Computed values

At the DD-PBE0 on HSE06 geometries level, Nb incorporated on the Zr sublattice adjacent to Ge incorporated on the Zr sublattice in monoclinic ZrO$_2$ (charge -2, spin 1/2, about C1 symmetry, nucleus: O with 1 Ge at 1.98 Å, 1 Nb at 2.00 Å and 1 Zr at 2.05 Å, 2.0 Å from the atom with the most spin) shows a Fermi contact hyperfine coupling a$_{iso}$ of ¹⁷O of 2.70 MHz, a uniaxial hyperfine constant b of the oxygen-17 nucleus (A∥ = a + 2b) of -1.26 MHz, a nuclear quadrupole coupling constant of ¹⁷O of 1.39 MHz and a Voronoi spin population of the atom of 0.007 electrons. According to ωB97M-V/SMD//B3LYP-D4, NH$_2$O⁻ attack in aqueous solution that breaks the Si–Si bond of SiF-Si at a (111)-type corner of a ten-atom silicon cage passivated with hydrogen (3 further explicit waters, etchant at 1 mol/L, associative path) (remark: this method missed its lab check) has an activation free energy at 25 °C (largest rise from the reactants or any earlier minimum) of 45.2 kJ mol⁻¹ and a base-10 logarithm of the per-bond Eyring rate in s⁻¹ at 25 °C and an etchant concentration of 1 mol L⁻¹ of 4.9. According to G0W0@ωB97X-D3(BJ)//ωB97X-D3(BJ), gaseous InMe(OSiMe3) (name: methyl(trimethylsiloxo)indium) (remark: not checked against measurements) has a binding energy of occupied level 13, counted from the highest, with levels of like energy grouped of 21.9 eV, a binding energy of occupied level 14, counted from the highest, with levels of like energy grouped of 22.5 eV, a binding energy of occupied level 15, counted from the highest, with levels of like energy grouped of 24.3 eV, a binding energy of occupied level 16, counted from the highest, with levels of like energy grouped of 24.5 eV, a binding energy of occupied level 17, counted from the highest, with levels of like energy grouped of 24.6 eV and a binding energy of occupied level 18, counted from the highest, with levels of like energy grouped of 28.4 eV. According to GGA-PBEsol, the band of the O-H stretch of OH bonded to Si (one mode per cell) at the reacting site before the step O-Hf(C5H5)(OH)2* + H2O → O-Hf(OH)3* + CpH (earlier: HfCp(NMe2)3 binds at O-H and loses NMe2 as HNMe2, then H2O replaces the grafted group's NMe2 with OH, releasing HNMe2 (twice)) on α-cristobalite SiO2(101) with 4.9 single silanols per nm² (1.6 nm² cell) (remark: not checked against measurements) has an integrated IR absorption intensity per cell, polarised along the surface normal of 3.0 km/mol. According to r2SCAN+rVV10, the etch step *TiF + HF(g) → *TiF-F + H (on 1 O) (HF splitting its H-F bond) on fluorinated anatase TiO$_2$(001) (F_term = 4.7 nm⁻²) (1.28 nm² cell) (remark: the saddle covers only a later part of the step) has an interatomic Ti-F distance in the activated complex (bond made by the reaction) of 2.09 Å, a F-H separation at the saddle point (bond broken in the reaction) of 1.06 Å and a minimum possible magnitude of the TS imaginary frequency of 335 cm^-1. At the HSE level, an O dangling bond (backed by one Si) with added F near the interface of SiO2 on Si(001) (model 3) (5.4 Å into the amorphous SiO2 from interface 1) (remark: one site in one model; the site was built around H, so may be tight; a lower structure may be missing; the passivant doesn't stay bonded at the defect; the defect moves or rebonds away from this site; not checked against measurements) shows an E$_b$ (>0 bound) vs. interstitial F at 5.2 Å in a-SiO$_2$, E$_F$ = E$_{VBM}$(Si) of -0.12 eV, an energy gained by binding F, relative to interstitial F 5.2 Å into a-SiO$_2$, for E$_F$ at the centre of the Si gap of -0.69 eV and an energy gained by binding F, relative to interstitial F 5.2 Å into a-SiO$_2$, for E$_F$ at the Si conduction-band edge of -1.25 eV. According to binary-encounter-Bethe (BEB) theory on G0W0 levels//ωB97X-D3(BJ), gaseous TeCl(NEt2) (name: chloro(diethylamido)tellurium) (remark: this method missed its lab check) has a σ$_{max}$ (total electron-impact ionization) of 23.2 Å². At the PBEsol ΔSCF on r2SCAN+rVV10 geometries level, a C atom (bonded to H and 2 C; one of 3 alike) of intact adsorbed pyridine on amorphous HfO2 with 6.7 F per nm² (coverage 0.84 per nm²) (remark: not checked against measurements; one small patch, and a learned potential made the glass; the surface is metastable, as it has a lower form) shows a ΔE$_B$(C 1s) vs. C bonded to H and 2 C in pyridine gas, averaged over 3 such atoms of 0.01 eV.